Computed values

* ZnSiF6 (R-3): r2SCAN+rVV10 density 4.05 g/cm³, energy above competing phases -45 meV/atom, cohesive energy 4.60 eV/atom